Simulation summary

Compound & Space group & System & Functional & Remark & ⁶⁷Zn quadrupolar coupling constant C$_Q$ [MHz] & net spin within the atom's Voronoi cell [electrons] \\
\hline
wurtzite ZnO & - & Ga-for-Zn substitution next to a Zn-site vacancy, charge 0, spin 1/2, about C1 symmetry, nucleus: Zn with 4 O at 1.92 to 2.01 Å, 2.01 Å from the atom with the most spin & r2SCAN on HSE06 geometries & - & 10.8 & 0.015 \\
monoclinic indium gallium zinc oxide (InGaZnO$_4$) & P2/m & Hg-for-Ga substitution, Ga and Zn ordered in rows, charge 0, spin 1/2, about Cs symmetry, nucleus: Zn with 5 O at 1.98 to 2.18 Å, 2.07 Å from the atom with the most spin, mean of 2 alike & PBEsol on HSE06 geometries & - & 14.1 & 0.006 \\
diamond cubic Si & Fd-3m & Ge on Si's site next to Zn on Si's site, charge -1, spin 1/2, about Cs symmetry, nucleus: Zn with 3 Si at 2.35 Å and 1 Ge at 2.55 Å, part of the defect, 2.55 Å from the atom with the most spin & r2SCAN on HSE06 geometries & sensitive to the k-mesh & 36.7 & 0.111 \\